DFT results

| Formula | Symmetry | Case | Functional | Remark | Calculated direct gap E$_g$,dir [eV] | experimental value |
|---|---|---|---|---|---|---|
| CdTe | P6$_4$22, No. 181 | - | HSE06@PBE | - | 0.898 | CdTe (F-43m): band gap = 1.56 eV (bulk) |
| MoTiSTe$_3$ | P3m1, No. 156 | - | GGA-PBE | doubtful: the gap is so narrow that the bands may be crossed or inverted | 0.327 | - |
| Cd3STe2 | Cm | +2.4% biaxial strain in the (001) plane | HSE06@PBE | - | 0.807 | - |
| Zn4SiGe3N8 | P1 | - | r²SCAN | - | 2.437 | - |